Computed values

| Compound | Symmetry | Case | Method | Remark | Result |
|---|---|---|---|---|---|
| FeBi2SnO6 | P21/c | (010) surface, 9.0 Å film | r2SCAN+rVV10 | doubtful: it includes the strain energy of another functional's geometry | surface energy 0.99 J/m² |
| RhV4 | C2/m | (001) face, film thickness 15.7 Å | PBEsol | - | density of states within about 0.2 eV of the Fermi level 1.060 states/eV per atom |
| Mg2O6ScTa | R3 | neutral V_{Sc}, supercell of 40 atoms | r2SCAN | - | computed widest gap near the Fermi level 3.378 eV; computed gap between filled and empty levels 1.032 eV |
| Bi3C2Sc6 | I4/mmm | (101) face, film thickness 8.7 Å | r2SCAN+SOC | - | density of states within about 0.2 eV of the Fermi level 0.605 states/eV per atom |
| Rb2HgO2 | I4/mmm | Ga substituting for Hg, 1 in 9 | HSE12 | - | computed widest gap near the Fermi level 2.420 eV; computed gap between filled and empty levels 1.099 eV; net spin moment of the cell 1 μB; largest spin moment on one atom 0.129 μB |
| Ir5Ti6W | Cmmm | neutral V_{Ir} (site 3 of 3), supercell of 36 atoms | PBEsol | - | density of states within about 0.4 eV of the Fermi level 0.758 states/eV per atom |
| AlAs2Hf4Zr2 | Amm2 | - | HSE06 | - | density of states within about 0.4 eV of the Fermi level 0.259 states/eV per atom; energy of mixing from Zr6AlAs2 and Hf6AlAs2 in the P-62m structure 25.92 meV/atom |
| NiPtV6 | Pm-3 | Co_{Ni}, 1/4 substitution | SCAN+rVV10 | - | density of states within about 0.4 eV of the Fermi level 1.135 states/eV per atom |